Computed values

- CsUO₃F (#11): r²SCAN K0 33 GPa
- La3AlSn3 (C2/m): r²SCAN K0 60 GPa
- cesium hexafluoroantimonate (112̄0) (#148): r²SCAN ionisation energy 9.96 eV
- PtSiSb (#61): r²SCAN ΔHf -0.52 eV per atom
- K4Ta3O10 (I4/mmm): r²SCAN (remark: the magnetic order is undecided) magnetization M 0.06 μB per atom
- zinc-blende cadmium selenide (#216): r²SCAN+rVV10 magnetization M 0.00 μB per atom
- VB₃ (#12), Ti at infinite dilution: r²SCAN enthalpy of dissolution per Ti atom -2.27 eV, solution enthalpy ΔH_sol of Ti at the solid solubility limit 1.08 eV, change in supercell volume due to one Ti atom 2.7 Å3
- Mn₈Si₂B₃ (#59): r²SCAN elastic shear modulus 115 GPa, Young's modulus 275 GPa